Task: estimate the r²SCAN+rVV10 result for Ba3Ga3SiH [Imm2].
Answer: calculated band gap 0.0 eV

Q: What does DFT (r2SCAN) give for YThN2 (10-14) [No. 166]?
A: The work function is 1.9 eV.

Task: estimate the PBEsol Born-Oppenheimer dynamics with relativistic knock-on kinematics result for Cd knocked out of GaAs at −2% strain.
Answer: least electron energy that displaces 272 keV

Task: estimate the PBEsol result for Si: the Si(001) surface with 1 C, 1 O and 1 H added, structure 4b8d13.
Answer: energy from the start 0.53 eV

Q: What does DFT (r2SCAN) give for CaBe3O4 [No. 40]?
A: The electronic permittivity by r2SCAN is 2.95.

Q: What does DFT (r2SCAN) give for BaIr2Sn2 [No. 139]?
A: The net magnetic moment is 0.0 μB per atom.

Task: estimate the DFT (r2SCAN) result for Ca3Pd13Sb2 [No. 139].
Answer: density 9.07 g/cm³, cohesive energy 4.12 eV/atom and states at Fermi level 0.189 per eV per atom

Task: estimate the DFT (r2SCAN) result for Tl2EuTe2 [P-3m1].
Answer: formation energy -1.0 eV per atom